Computed values

gas-phase dissociative electron attachment e⁻ + PHMe → PH⁻ + CH3 by CCSD(T)//ωB97X-D3(BJ) (remark: not checked against measurements) => thermochemical threshold at 0 K 1.83 eV
cyclo[CH(SiI<sub>3</sub>)CHCHCHCH]* → Cp* + SiI<sub>3</sub>* (* = adsorbed) on Si-terminated tetragonal MoSi<sub>2</sub>(112) by r2SCAN+rVV10//rev-vdW-DF2 (remark: the same calculation in rev-vdW-DF2 missed its lab check) => E<sub>a</sub> from the adsorbed reactant 1.46 eV, TS energy vs. gas-phase reactant -0.77 eV
zinc blende GeSi, iodine-on-germanium substitution by HSE06 => closest iodine–silicon distance, charge state +2 2.70 Å, off-center distance of the I dopant, charge state +2 0.04 Å, closest iodine–silicon distance, charge state +1 2.71 Å, off-center distance of the I dopant, charge state +1 0.11 Å, closest iodine–silicon distance, charge state 0 2.67 Å, off-center distance of the I dopant, charge state 0 0.15 Å
the gas-phase dissociation Ti(SMe)4 → Ti(SMe)3 + SMe by B2GP-PLYP-D3(BJ)//ωB97X-D3(BJ) (remark: not checked against measurements) => D_0 3.40 eV
zinc-blende AlAs (F-43m), La on Al's site by HSE06 => closest lanthanum–arsenic distance, charge state +1 2.82 Å, off-center distance of the La dopant, charge state +1 0.87 Å, closest lanthanum–arsenic distance, charge state 0 2.77 Å, off-center distance of the La dopant, charge state 0 0.93 Å
oxygen vacancy with incorporated nitrogen near the interface between amorphous HfO<sub>2</sub> and the amorphous InGa<sub>3</sub>Zn<sub>2</sub>O<sub>8</sub> beneath it, distance from interface 1 into the amorphous HfO<sub>2</sub>: 0.2 Å by r2SCAN (remark: one site in one model; shallow levels aren't counted; the passivant doesn't stay bonded at the defect; includes a wider rearrangement of the stack) => energetically favored charge state with the Fermi level at the top of the valence band of amorphous InGa<sub>3</sub>Zn<sub>2</sub>O<sub>8</sub> 4 e, most stable charge state when E<sub>F</sub> lies at the CBM of a-InGa<sub>3</sub>Zn<sub>2</sub>O<sub>8</sub> 3 e
ligand-exchange channel of the gas-phase WCl<sub>6</sub> + SiH<sub>3</sub>N(CH<sub>3</sub>)<sub>2</sub> reaction leading to W(N(CH<sub>3</sub>)<sub>2</sub>)Cl<sub>5</sub> + SiH<sub>3</sub>Cl by r2SCAN-D4//ωB97X-D3(BJ) (remark: not checked against measurements; part of the path wasn't followed, so the barrier may be higher) => enthalpy of the singlet transition state relative to the separated reactants at 298 K 104.8 kJ/mol
electron-induced dipolar dissociation of gaseous SiF(NH<sub>2</sub>) into F⁻ and Si(NH<sub>2</sub>)⁺ by CCSD(T)//ωB97X-D3(BJ) (remark: not checked against measurements) => thermochemical threshold at 0 K 9.81 eV
SiH<sub>3</sub>F(ads) → SiH<sub>2</sub>F(ads) + H(ads) on the Ru(0001) surface by rev-vdW-DF2 (remark: this method missed its lab check; it probably has a faster way to split; no saddle, as the path falls straight to the products; a reactant or product has no intact minimum; further bonds break past the saddle) => peak energy of the proposed reaction pathway with respect to the gaseous reactant -3.06 eV
amorphous WO3 with 4.1 OH per nm² (a model of tungsten's native oxide), reaction C2H5O* → C2H4O + H* at a full inhibitor layer of ethanol (bound by EtOH + OH* → C2H5O* + H2O; 3.4 per nm²), 1.46 nm² cell by transition-state theory on HSE06-D3(BJ)//r2SCAN+rVV10 (remark: r2SCAN+rVV10 missed its lab check on layers' densities and losses; its electronic state is in doubt; may be too low, as electrons probably enter the slab's coarsely sampled conduction band; one patch of a glass that a learned potential made; with estimated vibrations) => lg(k<sub>forward</sub>/s⁻¹) at 250 °C -9.1
SiMe3F adsorbed on fluorinated monoclinic HfO2(-111), with 18.3 F per nm², coverage 0.76 per nm², intact by HSE06-D3//r2SCAN+rVV10 (remark: not checked against measurements; the surface is metastable, as it has a lower form; a bond of the surface opens) => adsorption energy (negative if bound) -1.20 eV
bare TiSi<sub>2</sub> (001) substrate (C54 phase), C atom (bonded to 2 H and C, and to Si and Ti of the surface; one of 2 alike) of intact adsorbed C2H4, coverage 0.64 × 10¹⁴ cm⁻² by r2SCAN ΔSCF on r2SCAN+rVV10 geometries (remark: its lab check passed, but had no case like this; the thin slab distorts; the surface is metastable, as it has a lower form) => C 1s binding energy (referenced to the Fermi level, calibrated to one measured line) 284.44 eV
AlN(0001) with NH<sub>3</sub> adsorbed on a quarter of the first-layer Al atoms and NH<sub>2</sub> on all the others, C atom (bonded to 3 H and Al; one of 2 alike) of intact adsorbed AlMe2(OiPr), coverage 1.00 × 10¹⁴ cm⁻² by r2SCAN on r2SCAN+rVV10 geometries (remark: the slab has an unscreened polarization field) => net Bader charge of the carbon atom in the ground state -0.69 e, Bader charge of C with the core hole (hole charge included) -1.34 e, Bader electrons gained by the adsorbate upon core-hole creation (overestimates the charge transfer) 0.09
H<sub>3</sub>PO<sub>4</sub>-assisted hydrolysis of the Si–N bond in SiH<sub>3</sub>-NHSiH<sub>3</sub> (a cluster model of H-rich nitride or polysilazane) in aqueous solution, 3 extra explicit H2O, [etchant] = 1 M, associative pathway by LC-ωPBE-D3(BJ)/SMD//B3LYP-D4 (remark: this method missed its lab check; in ωB97M-V/SMD it lies below a neighboring minimum, so is no barrier from that side) => Gibbs free energy of TS2 (Si–N bond cleavage with H transfer) relative to the separated reactants at 25 °C 16.0 kJ/mol
a-Al<sub>2</sub>O<sub>3</sub> with an OH site density of 7.2 sites/nm², reaction OH* + BuCCH → C6H9* + H2O (BuCCH = 1-hexyne), cell footprint 1.11 nm² by rev-vdW-DF2//r2SCAN+rVV10 (remark: r2SCAN+rVV10 missed its lab check on barriers; includes a surface proton's move; one patch of a glass that a learned potential made; the slab has a lower form) => activation barrier from the adsorbed state 1.23 eV
clean NiSi(010) slab (Miller indices referred to the Pnma cell with b shortest), surface Ni atom (bonded to 4 Si, and to Cl of the adsorbate; 0.2 Å above the adsorbate-free surface's top heavy atom; one of 2 alike) beside intact adsorbed SOCl2, coverage 0.89 × 10¹⁴ cm⁻² by r2SCAN ΔSCF on r2SCAN+rVV10 geometries (remark: its lab check passed, but had no case like this; the thin slab distorts; the surface is metastable, as it has a lower form; its calibration, in a metal, may not carry over; at best metastable, as a reacted form is lower) => Ni 2p3/2 binding energy (referenced to the Fermi level, calibrated to one measured line) 852.93 eV
CuNiSb<sub>2</sub> (P-3m1) by TASK (remark: not checked against measurements) => areal ballistic conductance for transport normal to the (0001) plane 0.551 ×10¹⁵ S/m², areal ballistic conductance for transport normal to the (10-10) plane 0.682 ×10¹⁵ S/m², areal ballistic conductance for transport normal to the (11-20) plane 0.691 ×10¹⁵ S/m², areal ballistic conductance for transport normal to the (10-11) plane 0.627 ×10¹⁵ S/m², orientation-averaged ballistic conductance per unit area 0.636 ×10¹⁵ S/m²
gas-phase dissociative ionization e⁻ + SnMeCl → SnCl⁺ + CH3 + 2 e⁻ by r2SCAN-D4//ωB97X-D3(BJ) (remark: not checked against measurements) => thermochemical threshold at 0 K 9.42 eV
reaction WBr5(g) + Si2H6(g) → W(SiH3)Br4(g) + SiH3Br(g) by PW6B95-D3(BJ)//ωB97X-D3(BJ) (remark: not checked against measurements; strong spin-orbit coupling is left out) => ΔH‡ (298 K, doublet path, vs. separated reactants) 86.2 kJ/mol
Ni at the Σ5 symmetric tilt grain boundary on the (210) plane with [001] tilt axis in fcc Ag, one solute per 0.75 nm² of boundary area by r2SCAN (remark: only its sign was checked against measurements) => free-surface minus interface segregation energy per solute atom (Rice-Wang, negative = embrittling), with the solute at its as-cleaved surface site 0.65 eV, ΔW<sub>sep</sub> (solute at its as-cleaved surface site) 0.14 J m-2
CN on Rh(211) by rev-vdW-DF2 => q<sub>ads</sub> (Bader) -0.72 e, ΔΦ upon adsorption (1 adsorbate per 1.07 nm²) 0.14 eV, highest adsorbate normal-mode frequency (harmonic approximation) 1268 1/cm
polar orthorhombic (Pca21) ZrO2 with Ce on 12.5% of the cation sites, with the dopants filling adjacent cation planes in turn, normal to the polar phase's b axis, stress-free, Zr28Ce4O64 cell, uniform polarization reversal through the tetragonal structure by r2SCAN+rVV10 => cell volume per cation at the saddle point 34.83 Å3, calculated E<sub>gap</sub> (at the transition state) 2.5 eV
Sn<sub>5</sub>Ba (P6/mmm), r2SCAN-optimized geometry by r2SCAN+SOC + Boltzmann transport with a constant relaxation time (remark: the same calculation in r2SCAN missed its lab check on Hall coefficients for a constant mean free path; so anisotropic that a polycrystal's value can lie far from the mean) => weak-field ordinary Hall coefficient at 295 K with the magnetic field along the a axis 2.83 ×10⁻¹⁰ m³/C, ordinary weak-field Hall coefficient at 295 K with the field along the c axis (negative for electron-like carriers) -0.757 ×10⁻¹⁰ m³/C, ordinary ⟨R<sub>H</sub>⟩ (295 K, B → 0, orientation average) 1.64 ×10⁻¹⁰ m³/C
organosilicate glass (SiCOH) with one methyl group to each Si (modelled as Si22C22O33H66), one CH4 molecule, at one cell's bottleneck, centred 1.67 Å from the nearest atom of the undisturbed glass, closest contact H to H 2.10 Å, at the transition state by r2SCAN+rVV10 (remark: the glass is a bond-switching model) => QTAIM charge of the molecule 0.01 e, r<sub>max</sub> (longest bond in the molecule) 1.092 Å, largest shift in position of a host atom 1.30 Å, strain energy of the glass network 0.37 eV
antiparallel bilayer of ZrS2 on H-MoTe2 in AbA CbA stacking, bottom-up stacking notation, uppercase anions, strained into a commensurate 1×1 cell by rev-vdW-DF2 (remark: not checked against measurements; rough, as the gap is nearly or fully closed; sensitive to the choice of valence shells) => total energy minus that of the AbA BaC stacking sequence -22.11 meV per unit cell, perpendicular distance between facing atomic planes of neighbouring layers 3.086 Å
wurtzite AlN co-doped with Mg (25% of cation sites) and Ta (12.5% of cation sites), unstressed single-domain crystal, disorder represented by a single Al<sub>30</sub>Mg<sub>12</sub>Ta<sub>6</sub>N<sub>48</sub> quasirandom cell by r2SCAN (remark: the same calculation in r2SCAN+rVV10 missed its lab check) => d<sub>33</sub> 12.4 pm/V, d<sub>31</sub> -4.4 pm/V, d<sub>15</sub> -2.7 pm/V, clamped-film piezoelectric coefficient d33,f along c 8.33 pm/V
peroxide state of self-trapped holes (charge +2) in amorphous In-Ga oxide with cation ratio In:Ga = 2:1, on atoms up to a few Å from a valence-band-edge O atom initially bound to Ga at 1.82 Å and to In at 2.11 and 2.25 Å by HISS (remark: a learned potential made the glass; not checked against measurements, and a related check on crystals missed; one site in one model) => (2+/0) transition level below the conduction band 1.87 eV, (2+/0) transition level above the valence band 1.65 eV
acid attack by aqueous H<sub>3</sub>O⁺ on the silicon nitride model cluster Si(NH<sub>2</sub>)<sub>2</sub>F-NH<sub>2</sub> with hydrolysis of its Si–N bond, microsolvated by 3 additional waters, etchant at 1 mol L⁻¹, second alternative to the lowest-energy path found, associative mechanism by ωB97M-V/SMD//B3LYP-D4 (remark: this method missed its lab check; ωB97M-V's Si-N barriers are far below those from measured etch rates) => Gibbs free energy barrier at 25 °C (largest rise from the reactants or any preceding minimum) 51.9 kJ/mol
a-In–Ga–Zn–O with cation ratio In:Ga:Zn = 3:1:1, Ga atom (bonded to 4 O at 1.83 to 1.93 Å), no defects, quench #1 by LAK on r2SCAN geometries (remark: such values missed their lab check; a learned potential made the glass) => ⁷¹Ga quadrupole coupling C_Q (eQV_zz/h) -17.0 MHz
polar orthorhombic (Pca21) ZrO2 with Ce on 6.25% of the cation sites, (111) film at -3% biaxial strain, one quasi-random Zr30Ce2O64 cell, single domain, axis 1 the long one and 3 along the polarization as counted from fluorite by r2SCAN (remark: not checked against measurements) => C<sub>11</sub> 404 GPa, C<sub>22</sub> 400 GPa, C<sub>33</sub> 382 GPa, C<sub>23</sub> 138 GPa, C<sub>13</sub> 138 GPa, C<sub>12</sub> 173 GPa
gas-phase ion-pair formation e⁻ + RhCp(CNMe) → Rh(CNMe)⁺ + Cp⁻ + e⁻, CNMe: methyl isocyanide by B2GP-PLYP-D3(BJ)//ωB97X-D3(BJ) (remark: not checked against measurements; a ground state's spin is unsure) => thermochemical threshold at 0 K 7.79 eV
bare Si(100) p(2×2) surface with tilted dimers, O atom (bonded to C, and to Si of the surface) of intact adsorbed HCOOH, coverage 0.85 × 10¹⁴ cm⁻² by PBEsol ΔSCF on r2SCAN+rVV10 geometries (remark: at best metastable, as a reacted form is lower) => binding energy E<sub>b</sub> of the oxygen 1s level with respect to the vacuum level of the surface without adsorbates (calibrated to one measured line) 536.04 eV